Computed values

crystal, space group, method, result, observed
CoNiBe3, "Cmcm, No. 63", r2SCAN meta-GGA, crystal density 5.72 g/cm³; E_compound − E_competing phases 16 meV per atom; cohesive energy 4.47 eV per atom; total DOS at the Fermi energy 0.21 per eV per atom, -
SrAuGe, P63/mmc, r2SCAN meta-GGA, crystal density 7.77 g/cm³; cohesive energy 3.77 eV per atom; total DOS at the Fermi energy 0.505 per eV per atom, -
PdGa5, "I4/mcm, No. 140", r2SCAN meta-GGA, crystal density 7.36 g/cm³; E_compound − E_competing phases 12 meV per atom; cohesive energy 3.27 eV per atom; total DOS at the Fermi energy 0.20 per eV per atom, -
ReAlSi, "Fmm2, No. 42", r2SCAN meta-GGA, crystal density 9.94 g/cm³; E_compound − E_competing phases 36 meV per atom; cohesive energy 5.70 eV per atom, -
Ca2CoRhH6, Fm-3m, r2SCAN meta-GGA, crystal density 4.51 g/cm³; cohesive energy 3.38 eV per atom; total DOS at the Fermi energy 0.202 per eV per atom, -
SrIrPH, "P3m1, No. 156", r²SCAN+rVV10, crystal density 7.73 g/cm³; cohesive energy 4.63 eV per atom; total DOS at the Fermi energy 0.508 per eV per atom, -
BaP8, "C2/m, No. 12", r2SCAN meta-GGA, crystal density 3.15 g/cm³; E_compound − E_competing phases 108 meV per atom; cohesive energy 3.54 eV per atom; total DOS at the Fermi energy 0.11 per eV per atom, -
CuPt-ordered In0.5Ga0.5P, -, r2SCAN meta-GGA, crystal density 4.45 g/cm³; E_compound − E_competing phases 42 meV per atom; cohesive energy 3.41 eV per atom, -
ZrIn3, "I4/mmm, No. 139", r2SCAN meta-GGA, crystal density 8.07 g/cm³; E_compound − E_competing phases -13 meV per atom; total DOS at the Fermi energy 0.33 per eV per atom, -
LuZnAsO, R-3m, r2SCAN meta-GGA, crystal density 8.24 g/cm³; E_compound − E_competing phases 27 meV per atom; cohesive energy 4.83 eV per atom, -
sodium tetrathiophosphate (Na3PS4), "I-43m, No. 217", optB86b-vdW, crystal density 2.27 g/cm³; E_compound − E_competing phases -44 meV per atom, "density = 2.2 g/cm³ (cubic, approximate value)"
ordered Sn0.5Ge0.5F2, "C2, No. 5", rev-vdW-DF2, crystal density 4.36 g/cm³; E_compound − E_competing phases 11 meV per atom, -